Calculated properties

r2SCAN+rVV10 run on bare W(110) surface, In atom (in CH3In; bonded to C, and to 4 W of the surface) of reacted InMe3 (split into CH3In (on W) and 2 × CH3 (on W)), coverage 0.88 per nm² (remark: other products may be lower) finished: In–C bond length = 2.15 Å, distance from In to the nearest surface W atom = 2.79 Å, distance from In to the farthest surface W atom bonded to it = 3.18 Å, vertical distance above the highest heavy atom of the adsorbate-free surface = 2.3 Å
r2SCAN+rVV10 run on α-cristobalite SiO2(101) surface with 4.9 single silanol groups per nm², In atom (in C2H8HfInO3; bonded to 2 C and 2 O) of the adsorbed product of the step Hf-O-H* + InMe3 → Hf-O-InMe2* + CH4 (earlier: HfCl4 binds at O-H and loses Cl as HCl, then H2O replaces the grafted group's Cl with OH, releasing HCl (three times)), coverage 0.61 per nm² (remark: the product may have lower forms) finished: In–C bond length = 2.14 Å, shortest In–O bond length = 2.14 Å, longest In–O bond length = 2.35 Å, vertical distance above the highest heavy atom of the adsorbate-free surface = 2.9 Å